Crystal & Space group & System & Theory & Result \\
\hline
Bi$_{2}$S$_{2}$Se & - & I$_\text{Se}$ defect in a sheet, 1 out of 7 & PBEsol & theoretical widest band gap in the vicinity of the Fermi level 0.999 eV; theoretical energy gap between occupied and unoccupied states 0.000 eV \\
Zr$_{4}$AuIn$_{3}$ & No. 123 & Hf$_\text{Zr}$ defect (next to 8 In and 4 Zr), 1 out of 16 & PBEsol & ΔE$_{sub}$ 0.33 eV \\